Calculated properties

r²SCAN+rVV10 predicts that the Sn_n cluster (n = 5) adsorbed on a 1T-phase PtSe2 monolayer (most favorable lying-down configuration) has a shortest intracluster Sn–Sn distance of 2.92 Å, a nearest-neighbour distance to surface Se of 2.68 Å, a Bader charge transfer from the cluster to the support (positive when the cluster loses electrons) of 0.99 e, a Hirshfeld-partitioned net spin moment on the supported cluster of 0.0 μB and an adhesion energy of the cluster to the support, without cluster relaxation energy (positive = attractive) of 2.45 eV. r²SCAN+rVV10 predicts that Sn3/Ag(111) (most favorable lying-down configuration) has a shortest intracluster Sn–Sn distance of 3.03 Å, a nearest-neighbour distance to surface Ag of 2.81 Å, a Bader charge transfer from the cluster to the support (positive when the cluster loses electrons) of 0.47 e, a Hirshfeld-partitioned net spin moment on the supported cluster of 0.0 μB and an adhesion energy of the cluster to the support, without cluster relaxation energy (positive = attractive) of 5.20 eV. r²SCAN+rVV10 gives a 3-atom Sn cluster on TiN(111) capped by 1 ML F occupying the N sites of the following layer (most favorable lying-down configuration) (remark: an idealized termination) a shortest intracluster Sn–Sn distance of 2.83 Å, a nearest-neighbour distance to surface F of 3.32 Å, a Bader charge transfer from the cluster to the support (positive when the cluster loses electrons) of 0.11 e, a Hirshfeld-partitioned net spin moment on the supported cluster of 2.1 μB and an adhesion energy of the cluster to the support, without cluster relaxation energy (positive = attractive) of 0.42 eV. r²SCAN+rVV10 gives a cluster of 6 Sn atoms on the bare TiC(100) surface (most stable 3D or vertical isomer) a shortest intracluster Sn–Sn distance of 2.90 Å, a nearest-neighbour distance to surface C of 2.24 Å, a Bader charge transfer from the cluster to the support (positive when the cluster loses electrons) of 0.93 e, a Hirshfeld-partitioned net spin moment on the supported cluster of 0.0 μB and an adhesion energy of the cluster to the support, without cluster relaxation energy (positive = attractive) of 9.63 eV.